Q: What does GGA-PBE give for Cs2Ba2Cu3F12 in C2/m?
A: The magnetic moment is 0.2 μB per atom.